[DFT-PBEsol] tetragonal ScZr2Al (P4/mmm), Hf_Zr, x_Hf = 12.5%: density of states within about 0.4 eV of the Fermi level = 0.932 states/eV per atom
[TASK] monoclinic NbSn2ReSe8 (Cm): density of states within about 0.4 eV of the Fermi level = 0.383 states/eV per atom
[DFT-r2SCAN] monoclinic SnSi3CGe3 (Pm), Bi_Ge (site 3 of 6), 1 out of 12: density of states within about 0.4 eV of the Fermi level = 0.093 states/eV per atom
[DFT-PBEsol] Ru2PO5 (I41/amd): density of states within about 0.4 eV of the Fermi level = 0.199 states/eV per atom
[DFT-r2SCAN] tetragonal Sc5Pt4Ga (P4/mmm), neutral Sc_Pt (site 2 of 2), 40 atoms per supercell: density of states within about 0.4 eV of the Fermi level = 0.588 states/eV per atom
[mBEEF] cubic ZrFeRhGa (F-43m), neutral V_Fe, 32 atoms per supercell: density of states within about 0.4 eV of the Fermi level = 0.280 states/eV per atom
[rVV10] rhombohedral In3Se4 (R-3m): density of states within about 0.4 eV of the Fermi level = 0.210 states/eV per atom
[DFT-r2SCAN] hexagonal Hf5Si3 (P6_3/mcm): density of states within about 0.4 eV of the Fermi level = 0.443 states/eV per atom
[DFT-PBEsol] Heusler TiCo2Ga, Sc_Ti, 1 out of 8: density of states within about 0.4 eV of the Fermi level = 0.577 states/eV per atom, spin polarisation near the Fermi level = 38.25 %, net spin moment of the cell = 6.875 μB, largest spin moment on one atom = 0.532 μB
[DFT-HSE06] monoclinic BaPtGa3 (C2/c), Li_Ga (5-fold site), 1 out of 18: density of states within about 0.4 eV of the Fermi level = 0.359 states/eV per atom
[DFT-r2SCAN] hexagonal Ta2Fe3Sn (P6_3/mmc), In_Sn, 1 out of 6: density of states within about 0.4 eV of the Fermi level = 0.773 states/eV per atom, spin polarisation near the Fermi level = 41.82 %, net spin moment of the cell = 37.79 μB, largest spin moment on one atom = 2.353 μB
[DFT (LDA)] hexagonal MnAl5 (P6_322): density of states within about 0.4 eV of the Fermi level = 0.422 states/eV per atom